## monoclinic Zr3Sc2C4 (110) (C2/m), thickness t = 12.5 Å
hybrid DFT (HSE06) results
WF: 3.51 eV

## CrAl3 (P63/mmc), (0001) surface, 9.1 Å film
PBEsol+SOC results
WF: 4.43 eV

## orthorhombic Cu5Ag (010) (Cmmm), thickness t = 10.9 Å
r²SCAN+SOC results
WF: 4.57 eV

## rhombohedral In4CuPt2 (11-20) (R-3m), thickness t = 10.7 Å
DFT (LDA) results
WF: 4.41 eV

## orthorhombic HgSe (001) (Pmmn), thickness t = 19.2 Å
DFT-PBEsol results
WF: 4.67 eV

## Mg3Pd3Ga2 (Cmcm), (110) surface, 7.7 Å film
HSE12s results
WF: 3.87 eV

## Hf4C3 (R-3m), (11-20) surface, 8.2 Å film
DFT (LDA) results
WF: 3.23 eV

## monoclinic PtSn2NbS8 (P2/m), 2D sheet, 1L
vdW-DF2 results
remark: doubtful
WF: 6.21 eV

## Cu3Au-type Pt3Mn (311), thickness t = 5.8 Å
hybrid DFT (HSE06) results
WF: 4.82 eV

## monoclinic Nb4Ti (100) (C2/m), thickness t = 6.7 Å
r²SCAN+rVV10 results
WF: 3.69 eV

## WPt3 (P63/mmc), (10-10) surface, 9.5 Å film
DFT-PBEsol results
WF: 5.47 eV

## monoclinic V2Ti2C3 (010) (C2/m), thickness t = 4.5 Å
DFT (r2SCAN) results
WF: 3.47 eV

## monoclinic AlIn2F6 (010) (C2/m), thickness t = 10.8 Å
DFT (r2SCAN) results
remark: doubtful
WF: 5.61 eV

## trigonal Zn2MgSrGe2 (11-20) (P-3m1), thickness t = 10.7 Å
DFT-PBEsol results
WF: 3.74 eV

## orthorhombic MoYO3 (001) (Pnma), thickness t = 10.4 Å
DFT (LDA) results
remark: not the ground state; doubtful
WF: 3.18 eV

## monoclinic W5Nb2Ta3 (110) (P2/m), thickness t = 4.7 Å
DFT-PBEsol results
WF: 4.09 eV

## hexagonal SnNi2Sb (11-20) (P-6m2), thickness t = 9.8 Å
r²SCAN+rVV10 results
WF: 4.77 eV

## monoclinic In5Rh2 (100) (C2/m), thickness t = 13.2 Å
DFT (r2SCAN) results
WF: 4.40 eV

## ThN, (001)-oriented slab, roughly 13 Å in thickness, outermost Th sites occupied by Sc
HISS results
WF: 2.24 eV

## Ti4CoGe3 (I4/mcm), (101) surface, 8.8 Å film
HISS results
WF: 4.03 eV

## HfNb2C3 (P-3m1), (10-10) surface, 11.0 Å film
DFT (LDA) results
WF: 4.46 eV

## Mg5HfAg4 (P4/mmm), (110) surface, 6.7 Å film
DFT (r2SCAN) results
WF: 3.84 eV

## tetragonal Mo4W5Ta (110) (P4/mmm), thickness t = 6.7 Å
BEEF-vdW results
WF: 4.95 eV

## Ni5Al (Pmmn), (001) surface, 9.9 Å film
DFT (r2SCAN) results
WF: 4.22 eV